{"compound": "AgGaSeTe", "space_group": "P3m1", "system": "(11-20) surface, 3.8 Å film", "method": "PBEsol", "average distance from each atom to its closest neighbor [Å]": 2.497, "film thickness (nucleus to nucleus) [Å]": 3.088, "smallest interatomic separation [Å]": 2.453}
{"compound": "LiInTe2", "space_group": "P3m1", "system": "(11-20)-oriented surface, 6.8-Å-thick slab", "method": "PET-OMat-S (machine-learned potential)", "E_surf [J/m²]": 0.21}
{"compound": "WMoSe4", "space_group": "C2/m", "system": "Bi-on-Mo substitution (Bi_Mo), 1 in every 4 substituted", "method": "HSE06", "remark": "doubtful", "net spin magnetisation per cell [μB]": 1}
{"compound": "PtPdSi", "space_group": "P-62m", "method": "PBEsol", "wavenumber of the lowest-lying optical phonon at the Brillouin zone centre (negative if imaginary) [cm⁻¹]": 52.47}